Computed values

Q: What does PBEsol ΔSCF on r2SCAN+rVV10 geometries give for an O atom (in C8H19N2OW; bonded to H and W; accepting an H bond from O) of the adsorbed product of the step O-W(NtBu)2(NMe2)* + H2O → O-W(NtBu)2(OH)* + HNMe2 (earlier: W(NtBu)2(NMe2)2 binds at O-H and loses NMe2 as HNMe2) on amorphous InGaZnO<sub>4</sub> surface with OH at an areal density of 6.9 nm⁻² (coverage 0.86 per nm²) (remark: not checked against measurements; one small patch, and a learned potential made the glass; the surface is metastable, as it has a lower form; the product may have lower forms)?
A: The O 1s CLS relative to O coordinated to 2 H in an isolated H<sub>2</sub>O molecule is -3.35 eV.

Task: estimate the RPBE ΔSCF on r2SCAN+rVV10 geometries result for an O atom (in OH; bonded to H, and to 3 Co of the surface) of the adsorbed product of the step H2O → OH* + H* (H2O dissociates at a bond to H) on Co(0001) (clean surface) (coverage 1.19 per nm²) (remark: not checked against measurements; the product may have lower forms).
Answer: O 1s BE shift from O with 2 bonded H neighbors in H<sub>2</sub>O vapor (WF of the adsorbate-free surface added) -3.55 eV

Task: estimate the PBEsol ΔSCF on r2SCAN geometries result for the Na<sub>Mg</sub>–V<sub>O</sub> pair in rocksalt magnesium oxide (charge -1, atom: O with 5 Mg at 2.01 to 2.09 Å and 1 Na at 2.24 Å, 2.2 Å from the defect) (remark: such values missed their lab check).
Answer: O 1s BE shift vs. pristine crystal -0.77 eV

Task: estimate the HSE06 ΔSCF on r2SCAN geometries result for an O atom (neighbours Ga at 1.86 Å (which has 4 O), Ga at 2.09 Å (6 O), In at 2.22 Å (5 O), In at 2.33 Å (5 O); 3.44 Å from the defect) at an O vacancy holding one H (charge -1; as H on metal; the missing O was bonded to 2 In and 2 Ga; nearest metals Ga at 1.8 Å, In at 2.4 Å, Ga at 2.5 Å, In at 3.1 Å and In at 3.3 Å) in amorphous 2:3:1 indium-gallium-zinc oxide (remark: not checked against measurements; a learned potential made the glass; it may ionize in a larger cell; metals trap two of the electrons, and in HSE06 such forms are almost never as stable as charge +1; without the cell's charged background, about 0.2 eV higher per unit of positive charge).
Answer: O 1s binding energy relative to the average for oxygen in the defect-free film 0.11 eV

Q: What does r2SCAN ΔSCF on r2SCAN+rVV10 geometries give for an O atom (bonded to C; one of 4 alike) of intact adsorbed Mo(CO)6 on bare anatase TiO2(101) (coverage 0.86 per nm²) (remark: not checked against measurements)?
A: The core-level O 1s binding-energy shift relative to O bonded to C in gaseous hexacarbonylmolybdenum is -0.27 eV, the initial-state part of the O 1s shift (relative to O bonded to C in gaseous hexacarbonylmolybdenum) is 0.74 eV and the final-state (screening) part of the O 1s shift (relative to O bonded to C in gaseous hexacarbonylmolybdenum) is -1.01 eV.

Q: What does HSE06 ΔSCF give for an O atom (bonded to 2 Si at 1.63 Å with an angle of 128°; 1.5 Å from the defect's centre; 1.8 Å into the amorphous SiO2 from the interface) at a regular Si-Si bond with added 2 F (charge 0; 1.1 Å into the amorphous SiO2 from the interface) in a stack of SiO<sub>2</sub>/Si(001) stack (remark: atoms' shifts narrowly missed their lab check; one small model of the interface; atoms move off their sites)?
A: The oxygen 1s binding energy minus its average over the interior of the amorphous SiO<sub>2</sub> lacking the defect is -0.28 eV.

Task: estimate the HSE06 ΔSCF result for an O atom (bonded to 1 N at 1.42 Å and 2 In at 2.17 to 2.23 Å; bonded to the added N; 6.9 Å into the amorphous In3GaZn2O8 from the other interface) at an O vacancy with added N (charge +4; spin moment 1 μB; 6.9 Å into the amorphous In3GaZn2O8 from the interface) in a stack of amorphous Al2O3 on amorphous In3GaZn2O8 (remark: atoms' shifts narrowly missed their lab check; one small model of the interface; the mean of any spin-split line; includes a wider rearrangement of the stack; an unsure alignment; atoms move off their sites).
Answer: oxygen 1s binding energy minus its average over the interior of the amorphous In<sub>3</sub>GaZn<sub>2</sub>O<sub>8</sub> lacking the defect 3.32 eV

Q: What does r2SCAN ΔSCF give for the Mg<sub>In</sub>–O<sub>P</sub> pair in ZB indium phosphide (charge 0, atom: O with 1 Mg at 2.09 Å and 3 In at 2.33 Å, part of the defect) (remark: such values missed their lab check; one k-point can split like atoms by about 0.3 eV)?
A: The O 1s XPS chemical shift vs. O on the P site (q = +1) is -0.17 eV, the initial-state contribution to the O 1s core-level shift relative to substitutional O on the P site in charge state +1 is -0.42 eV and the O 1s XPS shift due to final-state effects (referenced to oxygen substituting for phosphorus in the +1 charge state) is 0.25 eV.

Q: What does LAK ΔSCF on r2SCAN geometries give for an O atom (neighbours In at 2.11 Å (which has 5 O), In at 2.19 Å (6 O), In at 2.31 Å (6 O), In at 2.34 Å (6 O), In at 2.62 Å (6 O); 2.44 Å from the defect) at an O vacancy (charge +2; the missing O was bonded to 3 In; nearest metals In at 2.2 Å, In at 2.3 Å, In at 2.4 Å, In at 3.1 Å and In at 3.2 Å) in amorphous In<sub>2</sub>O<sub>3</sub> (remark: not checked against measurements; a learned potential made the glass; without the cell's charged background, about 0.2 eV higher per unit of positive charge)?
A: The O 1s binding energy relative to the average for oxygen in the defect-free film is 0.42 eV.

Q: What does r2SCAN ΔSCF on r2SCAN+rVV10 geometries give for an O atom (bonded to 3 Pt of the surface) of the adsorbed product of the step OMe* → O* + CH3* (earlier: OMe is adsorbed alone) on Pt(111) (clean surface) (coverage 0.94 per nm²) (remark: not checked against measurements; the program warned about the relaxation's electronic state; the product may have lower forms)?
A: The core-level O 1s binding-energy shift (relative to O bonded to H and C in gaseous MeOH, after adding the adsorbate-free surface's work function) is -3.47 eV, the initial-state part of the O 1s shift (relative to O bonded to H and C in gaseous MeOH, after adding the adsorbate-free surface's work function) is 2.63 eV and the final-state (screening) part of the O 1s shift (relative to O bonded to H and C in gaseous MeOH, after adding the adsorbate-free surface's work function) is -6.10 eV.

Task: estimate the LAK ΔSCF on r2SCAN geometries result for a hydroxyl's O at interstitial H (charge +1) in amorphous In-Zn-O with In:Zn = 5:1 (remark: a learned potential made the glass; without the cell's charged background, about 0.2 eV higher per unit of positive charge; some sites include a lasting rearrangement of the glass).
Answer: O 1s ⟨ΔE<sub>b</sub>⟩ over 28 sites (zero at the mean O binding energy of the film without defects) 1.69 eV, E<sub>b</sub>(O 1s, lowest of 28 sites) − E<sub>b</sub>(O 1s, defect-free film mean) 1.12 eV, highest of 28 site-resolved oxygen 1s binding-energy shifts, with the oxygen mean in the defect-free film taken as zero 2.39 eV, relative O 1s binding energy (O mean in the defect-free film set to zero), mean across the 6 sites with 2 In + 1 Zn coordination 1.81 eV and O 1s XPS binding-energy shift from the element's average in the defect-free film (mean over the 17 sites 3-fold coordinated by In) 1.68 eV

Task: estimate the HSE06 ΔSCF on r2SCAN geometries result for the La<sub>Zr</sub>–Nb<sub>Zr</sub> pair in m-zirconia (charge 0, atom: O with 1 Nb at 1.94 Å and 2 Zr at 2.15 to 2.21 Å, 1.9 Å from the defect) (remark: such values missed their lab check).
Answer: O 1s XPS chemical shift vs. the equivalent site in the defect-free crystal 0.46 eV and O 1s core-level binding energy shift relative to the average over O sites in the perfect crystal 0.21 eV

Task: estimate the r2SCAN ΔSCF result for the K<sub>Sn</sub>–H<sub>i</sub> pair in alpha-tin monoxide in P4/nmm (charge 0, atom: O with 3 Sn at 2.14 to 2.16 Å and 1 K at 2.60 Å, 2.6 Å from the defect) (remark: such values missed their lab check).
Answer: O 1s BE shift vs. pristine crystal -0.39 eV, O 1s initial-state CLS vs. defect-free bulk -0.53 eV and final-state contribution to the O 1s core-level shift relative to the perfect crystal 0.14 eV

Q: What does r2SCAN ΔSCF give for an O atom (neighbours Ga at 1.89 Å (which has 5 O), Zn at 2.07 Å (3 O), Zn at 2.07 Å (4 O), Zn at 2.12 Å (5 O), Zn at 2.32 Å (4 O); 3.16 Å from the defect) at an O vacancy (charge 0; the missing O was bonded to 1 Ga and 3 Zn; nearest metals Zn at 1.2 Å, Ga at 1.9 Å, Zn at 2.3 Å, Zn at 2.6 Å and Zn at 3.6 Å) in amorphous In-Ga-Zn oxide (In:Ga:Zn = 2:1:2) (remark: not checked against measurements; a learned potential made the glass)?
A: The O 1s binding energy relative to the average for oxygen in the defect-free film is 0.03 eV.

Q: What does RPBE ΔSCF on r2SCAN+rVV10 geometries give for an O atom (bonded to C and Ge, and to Cu of the surface; O-C 1.42 Å, O-Ge 2.03 Å, O-surface Cu 1.99 Å; one of 2 alike) of intact adsorbed Ge(OMe)4 on Cu(111) (clean surface) (coverage 1.14 per nm²) (remark: not checked against measurements; at best metastable, as a reacted form is lower)?
A: The core-level O 1s binding-energy shift (relative to O bonded to C and Ge in gaseous Ge(OMe)4, after adding the adsorbate-free surface's work function) is -2.74 eV.

Task: estimate the HSE06 ΔSCF on r2SCAN geometries result for an O atom (neighbours Ga at 1.84 Å (which has 4 O), Ga at 1.89 Å (4 O), Ga at 2.24 Å (5 O); 3.41 Å from the defect) at an O vacancy holding one H (charge +1; as H on metal; the missing O was bonded to 3 Ga; nearest metals Ga at 1.8 Å, Ga at 2.0 Å, Ga at 2.1 Å, Ga at 3.1 Å and Ga at 3.6 Å) in amorphous In-Ga oxide (In:Ga = 1:5) (remark: not checked against measurements; a learned potential made the glass; without the cell's charged background, about 0.2 eV higher per unit of positive charge).
Answer: O 1s binding energy relative to the average for oxygen in the defect-free film 0.17 eV

Q: What does r2SCAN ΔSCF give for an O atom (of a hydroxyl; neighbours Zn at 2.09 Å (which has 3 O), In at 2.33 Å (6 O), In at 2.35 Å (6 O); H at 0.982 Å; 0.98 Å from the defect) at interstitial H (charge -1; as a hydroxyl; nearest metals Zn at 2.4 Å, Zn at 2.6 Å, In at 2.7 Å, In at 2.8 Å and In at 2.8 Å) in amorphous In-Zn-O with In:Zn = 2:1 (remark: a learned potential made the glass; it may ionize in a larger cell; metals trap two of the electrons, and in HSE06 such forms are almost never as stable as charge +1; without the cell's charged background, about 0.2 eV higher per unit of positive charge)?
A: The O 1s binding energy relative to the average for oxygen in the defect-free film is 1.54 eV.

Q: What does r2SCAN ΔSCF on HSE06 geometries give for an O atom (bonded to 1 H at 0.99 Å and 2 Hf at 2.19 Å; bonded to the added H; 6.0 Å into the amorphous HfO2 from the other interface) at interstitial H (charge +1; 5.8 Å into the amorphous HfO2 from the interface) in a stack of HfO<sub>2</sub> on SiO<sub>2</sub> (both amorphous) (remark: atoms' shifts narrowly missed their lab check; one small model of the interface)?
A: The oxygen 1s binding energy minus its average over the interior of the amorphous HfO<sub>2</sub> lacking the defect is 1.11 eV.

Task: estimate the PBEsol ΔSCF on r2SCAN+rVV10 geometries result for an O atom (in COS; bonded to C, and to Si of the surface; accepting an H bond from O) of reacted COS (turned into C2H3OS (with CH3 from the slab, on Si)) on trimethylsilylated α-cristobalite SiO<sub>2</sub>(101) (2.4 OSiMe3/nm², 2.4 OH/nm²) (coverage 0.61 per nm²) (remark: not checked against measurements; one of several forms of this termination; other products may be lower).
Answer: O 1s BE shift (reference: O attached to C in COS vapor) -2.56 eV

Q: What does r2SCAN ΔSCF on r2SCAN+rVV10 geometries give for a surface O atom (bonded to 2 H and 2 La; donating an H bond to Cl, donating an H bond to O; 0.2 Å above the adsorbate-free surface's top heavy atom) beside intact adsorbed MoO2Cl2 on La<sub>2</sub>O<sub>3</sub>(0001) (hexagonal, hydroxylated, 10.0 OH/nm²) (coverage 0.83 per nm²) (remark: its lab check passed, but had no case like this; one of several forms of this termination; the surface is metastable, as it has a lower form; partly dissociated, with a bond stretched by over 18%; the substrate's O line converged slowly; a bond of the surface opens; a little less sure, as it converged slowly)?
A: The O 1s binding energy shift relative to the substrate peak is 4.04 eV and the O 1s XPS shift due to final-state effects, measured from the substrate's own peak is 1.84 eV.

Q: What does HSE06 ΔSCF on r2SCAN geometries give for an O atom (neighbours In at 2.07 Å (which has 6 O), In at 2.10 Å (4 O), In at 2.11 Å (5 O); 2.62 Å from the defect) at an O vacancy holding one H (charge -1; as H on metal; the missing O was bonded to 4 In; nearest metals In at 1.7 Å, In at 2.3 Å, In at 2.4 Å, In at 2.7 Å and In at 3.2 Å) in amorphous In-Ga-O with In:Ga = 3:1 (remark: not checked against measurements; a learned potential made the glass; it may ionize in a larger cell; metals trap two of the electrons, and in HSE06 such forms are almost never as stable as charge +1; without the cell's charged background, about 0.2 eV higher per unit of positive charge)?
A: The O 1s binding energy relative to the average for oxygen in the defect-free film is -0.78 eV.

Q: What does HSE06 ΔSCF on r2SCAN geometries give for an O atom (neighbours In at 2.22 Å (which has 5 O), In at 2.24 Å (5 O), Ga at 2.24 Å (5 O), In at 2.30 Å (5 O); 2.42 Å from the defect) at an O vacancy (charge +2; the missing O was bonded to 2 In and 1 Ga; nearest metals In at 1.9 Å, In at 2.3 Å, Ga at 2.6 Å, Ga at 3.1 Å and In at 3.2 Å) in amorphous In-Ga-O with In:Ga = 1:1 (remark: not checked against measurements; a learned potential made the glass; without the cell's charged background, about 0.2 eV higher per unit of positive charge)?
A: The O 1s binding energy relative to the average for oxygen in the defect-free film is 0.00 eV.

Q: What does r2SCAN ΔSCF give for the O atom (of those within 4 Å) whose 1s level changes most at interstitial H (charge -1) in amorphous 2:1:1 indium-gallium-zinc oxide (remark: not checked against measurements; a learned potential made the glass; without the cell's charged background, about 0.2 eV higher per unit of positive charge; some sites aren't minima in HSE06; some sites include a lasting rearrangement of the glass; most sites probably have a lower form)?
A: The average O 1s binding energy shift of the 4 O atoms coordinated by 1 In, 1 Ga and 1 Zn, with respect to the O average in the defect-free film is -0.32 eV.

Q: What does r2SCAN ΔSCF give for an O atom (bonded to 1 H at 1.01 Å, 1 Ti at 2.05 Å and 2 Hf at 2.33 to 2.34 Å; bonded to the added H; 2.2 Å into the monoclinic HfO2(010) from the electrode's outer plane) at H on O's site (2.0 Å into the monoclinic HfO2(010) from the electrode's outer plane) in a stack of monoclinic HfO<sub>2</sub>(010) sandwiched between TiN(001) electrodes with an excess of 7.5 O atoms/nm² (remark: atoms' shifts narrowly missed their lab check; one small model of the interface; includes a wider rearrangement of the stack; atoms move off their sites)?
A: The O 1s core-level shift (CLS) referenced to the same atom in the defect-free cell is 1.47 eV.

Q: What does LAK ΔSCF on r2SCAN geometries give for an O atom (neighbours Ga at 1.84 Å (which has 4 O), Zn at 1.93 Å (4 O), Zn at 1.96 Å (4 O); 3.05 Å from the defect) at an O vacancy holding one H (charge +1; as H on metal; the missing O was bonded to 4 Zn; nearest metals Zn at 1.9 Å, Zn at 2.0 Å, Zn at 2.0 Å, Zn at 2.4 Å and Zn at 3.1 Å) in amorphous Ga-Zn oxide (Ga:Zn = 1:5) (remark: not checked against measurements; a learned potential made the glass; without the cell's charged background, about 0.2 eV higher per unit of positive charge)?
A: The O 1s binding energy relative to the average for oxygen in the defect-free film is -0.01 eV.

Q: What does r2SCAN ΔSCF on r2SCAN+rVV10 geometries give for an O atom (in ClMoO2; bonded to Mo, and to Ga of the surface) of reacted MoO2Cl2 (split into ClMoO2 (on Ga and O) and Cl (on Ga)) on adsorbate-free β-Ga<sub>2</sub>O<sub>3</sub>(010) (coverage 0.73 per nm²) (remark: not checked against measurements; the surface is metastable, as it has a lower form; other products may be lower)?
A: The O 1s BE shift (reference: O attached to Mo in MoO<sub>2</sub>Cl<sub>2</sub> vapor) is -1.40 eV, the O 1s CLS in the initial-state approximation, relative to O bonded to Mo in isolated MoO<sub>2</sub>Cl<sub>2</sub> molecules is -0.12 eV and the O 1s core-level shift minus its initial-state part, relative to O bonded to Mo in gas-phase MoO<sub>2</sub>Cl<sub>2</sub> is -1.28 eV.

Q: What does HSE06 ΔSCF give for an O atom (bonded to 1 H at 0.97 Å, 1 Si at 1.70 Å and 1 In at 2.23 Å; bonded to the added H; 0.6 Å into the amorphous SiO2 from the interface) at N on O's site with added H (charge +6; 0.2 Å into the amorphous InGaZnO4 from the interface) in a stack of SiO<sub>2</sub> on InGaZnO<sub>4</sub> (both amorphous, model 2) (remark: atoms' shifts narrowly missed their lab check; one small model of the interface; includes a wider rearrangement of the stack; an unsure alignment)?
A: The O 1s core-level shift (CLS) referenced to the same atom in the defect-free cell is 3.51 eV.

Task: estimate the r2SCAN ΔSCF result for an O atom (of a hydroxyl; neighbours Zn at 2.00 Å (which has 4 O), Zn at 2.03 Å (3 O), Zn at 2.05 Å (4 O); H at 0.998 Å; 1.0 Å from the defect) at interstitial H (charge -1; as a hydroxyl; nearest metals Zn at 2.4 Å, Zn at 2.4 Å, Zn at 2.4 Å, Zn at 2.7 Å and Ga at 2.9 Å) in amorphous Ga-Zn-O with Ga:Zn = 1:2 (remark: a learned potential made the glass; it may ionize in a larger cell; metals trap two of the electrons, and in HSE06 such forms are almost never as stable as charge +1; includes a lasting rearrangement of the glass; without the cell's charged background, about 0.2 eV higher per unit of positive charge).
Answer: O 1s binding energy relative to the average for oxygen in the defect-free film 0.88 eV

Q: What does r2SCAN ΔSCF give for the Y<sub>Hf</sub>–Zr<sub>Hf</sub> pair in monoclinic hafnium oxide (charge -1, atom: O with 1 Zr at 1.99 Å, 1 Hf at 2.08 Å and 1 Y at 2.17 Å, 2.0 Å from the defect) (remark: such values missed their lab check)?
A: The O 1s XPS chemical shift vs. the equivalent site in the defect-free crystal is -0.55 eV, the O 1s core-level binding energy shift relative to the average over O sites in the perfect crystal is -0.80 eV, the initial-state term of ΔE<sub>B</sub>(O 1s) (defective minus perfect crystal, same site) is -0.52 eV and the final-state term of the O 1s CLS (referenced to the equivalent site in the defect-free bulk) is -0.03 eV.

Q: What does HSE06 ΔSCF give for an O atom (bonded to 1 B at 1.33 Å and 1 Si at 1.66 Å with an angle of 136°; bonded to the added B; 0.2 Å into the Si0.75Ge0.25 from the Si0.75Ge0.25/SiO2 interface at the channel's lower face) at a Si dangling bond (backed by two Ge and one O) with B in place of the Si (charge 0; 0.9 Å into the Si0.75Ge0.25 from the Si0.75Ge0.25/SiO2 interface at the channel's lower face) in a stack of Si<sub>0.75</sub>Ge<sub>0.25</sub>(001) channel strained to Si with HfO<sub>2</sub>/SiO<sub>2</sub> as gate dielectric (remark: atoms' shifts narrowly missed their lab check; one small model of the interface; the alloy is an ordered stand-in; includes this model's interface dipole)?
A: The O 1s core-level shift (CLS) referenced to the mean binding energy within the a-SiO<sub>2</sub> on the channel's upper side in the absence of the defect is -0.64 eV.

Q: What does HSE06 ΔSCF give for an O atom (bonded to 1 Ga at 1.81 Å, 1 Zn at 1.91 Å and 1 In at 2.21 Å; 5.6 Å from the defect's centre; 1.7 Å into the amorphous InGaZnO4 from the interface) at an O vacancy with added 2 H (charge +4; 1.9 Å into the amorphous InGaZnO4 from the interface) in a stack of amorphous Al2O3 on amorphous InGaZnO4 (remark: atoms' shifts narrowly missed their lab check; one small model of the interface; includes a wider rearrangement of the stack; atoms move off their sites; the passivant doesn't stay bonded at the defect)?
A: The O 1s core-level shift (CLS) referenced to the same atom in the defect-free cell is 1.09 eV.

Task: estimate the HSE06 ΔSCF on r2SCAN geometries result for Nb on Ti's site in tetragonal SrTiO3 in I4/mcm (charge +1, atom: O with 1 Nb at 1.96 Å, 1 Ti at 2.01 Å and 4 Sr at 2.67 to 2.94 Å, 2.0 Å from the defect) (remark: such values missed their lab check).
Answer: O 1s XPS chemical shift vs. the equivalent site in the defect-free crystal 0.34 eV and O 1s core-level binding energy shift relative to the average over O sites in the perfect crystal 0.33 eV